Calculated properties

Crystal; Case; Method; Remark; Isotropic ⁹⁹Tc hyperfine coupling a [MHz]; ⁹⁹Tc dipolar hyperfine constant b (A∥ = a + 2b) [MHz]
3C-GaP; substitutional Tc on the Ga site, charge -1, spin 1/2, about C3v symmetry, nucleus: Tc with 4 P at 2.29 to 2.33 Å, part of the defect and with the most spin; DFT-HSE06; "transition-metal guests' couplings missed their lab check; the orbital term is left out, and may be large"; -119; 106